formula, symmetry, theory, net spin moment [μB/atom]
Ce2O7Ti2 pyrochlore, -, r2SCAN+U, 0.18
BiMn2O6Sc, #146, r2SCAN+U, 0.80
Mn(CO3)(SO4), P21/m, r2SCAN+U+rVV10, 0.00
CuMg30O32Zn, #123, r2SCAN+U, 0.02
Ca3LaNi8, R3m, DFT-r2SCAN, 0.06
Gd3NOS2, #12, DFT-r2SCAN, 0.00
V2Mn4Zn3C3, C2/c, DFT-r2SCAN, 0.00
Co2MoGa, P4/mmm, DFT-r2SCAN, 0.00
Br8IRb2, #2, r2SCAN+rVV10, 0.00
Ce2OSc2Si2, #139, DFT-r2SCAN, 0.51
KZn2NpCl8, R-3, r2SCAN+U, 0.33
VRu2Zn, Fm-3m, DFT-r2SCAN, 0.00
Ca2MnO6Sb, #2, r2SCAN+U, 0.40
CdCuF6Li2, #15, r2SCAN+U, 0.10
Rb3Cu2HgCl9, P-3m1, r2SCAN+rVV10, 0.00
C8H10Cu2F4N4O2, #14, r2SCAN+rVV10, 0.00
Ba3O9PaPd2, #164, DFT-r2SCAN, 0.00
Sr2Co2GaC, Immm, DFT-r2SCAN, 0.00
Rb2FeSbF6, I4/mmm, r2SCAN+U, 0.00
AgBr2Cs2F2, #64, r2SCAN+rVV10, 0.00
Al2MnSc6, #189, DFT-r2SCAN, 0.12
C2FeN2Sr2, #72, DFT-r2SCAN, 0.00
Gd3Mg2Au3Al, Amm2, DFT-r2SCAN, 0.00
Cl8CuMn2Pb, #65, r2SCAN+U+rVV10, 0.00